r²SCAN on r²SCAN+rVV10 geometries gives the reaction Sc-O + HF → Sc-F + H-O of one molecule with one Sc-O bond in Sc2O3 glass (one representative bond of length 2.03 Å between the attacked Sc (bound to 6 O) and the departing O (bound to 4 Sc, at 92°, 98° and 119° to the bond)) (remark: the same calculation in r2SCAN+rVV10 missed its lab check on reaction energies; a learned potential made the glass; other bonds change too; the search is unsure in glasses with a metal; the molecule falls apart with no barrier; the attacked bond doesn't fully break; includes a lasting rearrangement of the glass) an energy of reaction from the separated gas molecule and glass, negative when energetically favored of 0.02 eV. optB88-vdW//rev-vdW-DF2 gives the reaction Ti(CH3CH(CH3)O)2* → Ti(CH3CH(CH3)O)(CH3C(CH3)O)* + H* on Si/Ti-terminated C54-TiSi2(131) (axes a < b < c) (remark: this method puts whole depositions too far uphill) a surface reaction energy ΔE, each adsorbate in its own cell of 0.43 eV.